Simulation summary

| compound | space group | system | functional | remark | result |
|---|---|---|---|---|---|
| 4H-SiC | P63mc | P on Si's site next to a vacancy of C, 4H polytype, charge 0, spin 1/2, on the quasi-cubic site of C and the quasi-cubic site of Si, about Cs symmetry, nucleus: P with 3 C at 1.85 to 1.86 Å, part of the defect, 3.13 Å from the atom with the most spin | DD-PBE0 on HSE06 geometries | - | Voronoi spin population of the atom 0.029 electrons |
| c-silicon | - | Al_Si-V_Si complex, charge -2, spin 1/2, about C2h symmetry, nucleus: Si with 4 Si at 2.36 to 2.39 Å, 4.02 Å from the atom with the most spin, mean of 4 alike | PBEsol on HSE06 geometries | - | Voronoi spin population of the atom 0.008 electrons |
| β-silicon nitride | - | point defect Si_N, charge +2, spin 1/2, on the N site with 3 Si at a mean 1.73 Å, about C1 symmetry, nucleus: Si with 1 N at 1.88 Å and 3 Si at 2.21 to 2.33 Å, part of the defect and with the most spin | PBEsol on HSE06 geometries | - | Voronoi spin population of the atom 0.302 electrons |
| monoclinic hafnium oxide | - | point defect Fe_i, charge +3, spin 3/2, about Ci symmetry, nucleus: Hf with 7 O at 2.04 to 2.29 Å, 3.8 Å from the atom with the most spin, mean of 2 alike | hybrid DFT (HSE06) | - | Voronoi spin population of the atom 0.002 electrons; d-projected spin magnetization within the atom's PAW sphere 0.001 electrons |
| quartz (silica) | P3221 | point defect Ga_Si, charge 0, spin 1/2, about C1 symmetry, nucleus: Si with 4 O at 1.60 to 1.62 Å, 4.06 Å from the atom with the most spin | DD-PBE0 on HSE06 geometries | HSE06, which gave the structure, may spread the hole too far | Voronoi spin population of the atom 0.000 electrons |
| sapphire (alumina) | - | point defect Y_Al, charge +1, spin 1/2, about C1 symmetry, nucleus: Al with 5 O at 1.79 to 2.00 Å, 2.34 Å from the atom with the most spin | r²SCAN on HSE06 geometries | - | Voronoi spin population of the atom -0.003 electrons |
| beta-Ga2O3 | C2/m | W on Ga's site, charge +2, spin 1/2, on the Ga site with 6 O at a mean 2.00 Å, about Cs symmetry, nucleus: O with 2 Ga at 1.89 to 2.04 Å and 1 W at 1.93 Å, 1.93 Å from the atom with the most spin, mean of 2 alike | r²SCAN on HSE06 geometries | - | Voronoi spin population of the atom 0.050 electrons |
| rutile titanium dioxide | - | Al_Ti-V_O complex, charge +2, spin 1/2, about C1 symmetry, nucleus: O with 2 Ti at 1.86 to 2.12 Å and 1 Al at 1.89 Å, 2.58 Å from the atom with the most spin | r²SCAN on HSE06 geometries | - | Voronoi spin population of the atom 0.038 electrons |
| zinc-blende Si0.5Ge0.5 | F-43m | point defect V_Ge, an ordered alloy, charge -3, spin 1/2, about C2v symmetry, nucleus: Ge with 4 Si at 2.40 to 2.43 Å, 6.51 Å from the atom with the most spin, mean of 2 alike | PBEsol on HSE06 geometries | a lower, rearranged state exists; the state is in doubt | Voronoi spin population of the atom 0.015 electrons |
| orthorhombic disilicon dinitride oxide | Cmc21 | point defect N_O, charge 0, spin 1/2, about Cs symmetry, nucleus: Si with 1 O at 1.62 Å and 3 N at 1.72 to 1.73 Å, 3.14 Å from the atom with the most spin, mean of 2 alike | r²SCAN on HSE06 geometries | - | Voronoi spin population of the atom 0.000 electrons |